Calculated properties

We ran EAM (force field) on TiTaCu2 in Fm-3m (remark: without LO-TO splitting) and found that its maximum zone-center phonon frequency (no LO-TO splitting) is 258 1/cm.